According to vdW-DF-cx, TiNbCo5Pt in Pmm2 has a volume of 12.0 A^3/atom.
According to HSE12, InGa₃Al₂As₂Sb₄ in P1 (uniaxial [010] strain of +2%) has a calculated minimum direct band gap of 1.112 eV.